Simulation summary

At the ωB97X-D3(BJ) level, gaseous PH2Me (name: methylphosphine) shows a ZPE of 1.498 eV, a lowest harmonic vibrational wavenumber of 235 cm⁻¹ and a highest ν_harm of 3168 cm⁻¹.

At the ωB97X-D3(BJ) level, gaseous Ni(CO)2(thf)⁻ (doublet, in loosely held pieces, anion of: dicarbonyl(tetrahydrofuran)nickel) shows a ZPE of 3.618 eV.

According to ωB97X-D3(BJ), gaseous AuCl(CNMe) (name: chloro(methyl isocyanide)gold) has a ZPE of 1.342 eV, a lowest harmonic vibrational wavenumber of 57 cm⁻¹ and a highest ν_harm of 3181 cm⁻¹.

At the ωB97X-D3(BJ) level, gaseous Zn(NMe2)⁻ (singlet, anion of: (dimethylamido)zinc) shows a ZPE of 2.143 eV.